DFT-r2SCAN run on H6 Mg2 Ru1 (space group Fm-3m) finished: formation energy from the elements = -0.40 eV per atom
r²SCAN+rVV10 run on Al2 Ca1 Li1 Pt2 (space group P-3m1) finished: formation energy from the elements = -0.91 eV per atom